tetragonal spinel ZnV2O4, Ni incorporated on the vanadium sublattice (Ni_V), 1 in 8 by hybrid DFT (HSE06) (remark: not the ground state) => substitution energy 2.7 eV
Mg2Zn2Al in P4/mbm, tetragonal, (100) slab, 16.5 Å film by DFT (r2SCAN) => surface energy 1.1 J/m2
TiRh2Al in I4/mmm, neutral Rh vacancy, 32-atom cell, from the pure elements by DFT (r2SCAN) => formation energy 2.5 eV
PtCu5Zn6 in Immm, orthorhombic, (001) slab, 5.7 Å film by DFT (r2SCAN) => surface energy 1.5 J/m2
La4InCl5 in P-1, triclinic by DFT-PBEsol => density of states within about 0.4 eV of the Fermi level 0.537 states/eV per atom
MgYCu in C2/m, monoclinic, Sn incorporated on the Mg sublattice (Sn_Mg), 1 in 12 by DFT-PBEsol => substitution energy -1.2 eV
Pd5SnTeSe in Cmmm by rev-vdW-DF2 => formation energy -0.4 eV/atom
LiRhSe2 in P-3m1 by MS2 (remark: doubtful: it includes the strain energy of another functional's geometry) => formation energy -0.8 eV/atom
Zr2Nb2CN in P4mm, tetragonal by DFT (r2SCAN) => lattice constant a 3.151 Å, lattice constant c 9.157 Å
Sc4Rh2CoPd in R-3m, rhombohedral, (10-10) slab, 6.5 Å film by DFT (r2SCAN) => density of states within about 0.2 eV of the Fermi level 0.615 states/eV per atom
CoSn2 in I4/mcm, tetragonal, (100) slab, 6.3 Å film by PET-OMat-S (machine-learned potential) => surface energy 0.6 J/m2
BaSrZnP2 in Cmc21, orthorhombic, (100) slab, 8.5 Å film by hybrid DFT (HSE06) => ionization energy 3.5 eV
LaPt4Ge12 in Im-3 by vdW-DF3-opt2 => density of states within about 0.4 eV of the Fermi level 0.468 states/eV per atom
ordered Hf0.2Ti0.8C in I4/m, tetragonal by hybrid DFT (HSE06) => density of states within about 0.4 eV of the Fermi level 0.099 states/eV per atom
Ti2GaC in R-3m, rhombohedral, neutral Ga-site vacancy (V_Ga), 64-atom cell by DFT (r2SCAN) => mean outward shift of the defect site's first shell of neighbours 0.007 Å, largest shift of a host atom 0.070 Å
Sc2TiMnSi2 in P-4m2, tetragonal by DFT-PBEsol => elastic constant C44 72.01 GPa, largest spin moment on one atom 1.405 μB
V8Ga4BC3 in R3m, rhombohedral by DFT (r2SCAN) => volume 12 Å³/atom
Na4BaAs2 in R-3m by DFT (r2SCAN) => formation energy -0.8 eV/atom
SiP2O7 in P21/c, neutral O vacancy (site 3 of 4), 40-atom cell by hybrid DFT (HSE06) => calculated widest gap near the Fermi level 5.820 eV, calculated gap between filled and empty levels 5.820 eV
ZrSnSe4, two-dimensional (2D) nanosheet by HSE12s => calculated widest gap near the Fermi level 1.179 eV, calculated gap between filled and empty levels 1.179 eV
ordered Fe3Ga0.5Al0.5 in P4/mmm, tetragonal by BLYP => density of states within about 0.4 eV of the Fermi level 0.630 states/eV per atom, spin polarisation near the Fermi level -35.16 %, largest spin moment on one atom 2.339 μB
Rb2AgTaS4 in P-1, triclinic, Se incorporated on the S sublattice (Se_S), 1 in 16 by hybrid DFT (HSE06) => calculated widest gap near the Fermi level 3.476 eV, calculated gap between filled and empty levels 3.476 eV
Co2Pt2Ni3 in C2/m, monoclinic, (100) slab, 12.0 Å film by DFT (r2SCAN) => density of states within about 0.2 eV of the Fermi level 0.909 states/eV per atom, spin polarisation near the Fermi level -66.79 %, largest spin moment on one atom 2.194 μB
La9In3N2 in P-3m1, trigonal, S incorporated on the N sublattice (S_N), 1 in 4 by DFT (r2SCAN) (remark: doubtful) => substitution energy -0.4 eV